Task: estimate the DFT-r2SCAN result for the point defect Sn_As in In6P5As [Pm, #6] (on 1 of 4 sublattice sites).
Answer: unit cell dimension a 7.308 Å, lattice constant b 4.198 Å, lattice constant c 10.34 Å, avg. dopant–NN distance (4 neighbors) 2.732 Å and relative change in mean atomic volume 0.951 %

Task: estimate the DFT-r2SCAN result for Cd substituting for Cu (next to 2 Al, 6 Cu and 4 Pt) in Pt4Cu5Al [P-1] (1 in 15).
Answer: unit cell dimension a 4.432 Å, lattice constant b 5.310 Å, lattice constant c 6.188 Å, avg. dopant–NN distance (12 neighbors) 2.725 Å and relative change in mean atomic volume 1.786 %

Q: What does DFT-r2SCAN give for the point defect Cu_Ag (next to 2 Ag, 6 Al, 2 Mo and 2 Nb) in Al4Ag2MoNb [Pmm2, #25] (on 1 of 8 sublattice sites)?
A: The unit cell dimension a is 3.859 Å, the lattice constant b is 3.930 Å, the lattice constant c is 8.421 Å, the avg. dopant–NN distance (12 neighbors) is 2.774 Å and the relative change in mean atomic volume is -1.071 %.

Q: What does DFT-r2SCAN give for Y6Ge2BiTe3 [C2/m, #12]?
A: The unit cell dimension a is 18.91 Å, the lattice constant b is 4.303 Å and the lattice constant c is 8.717 Å.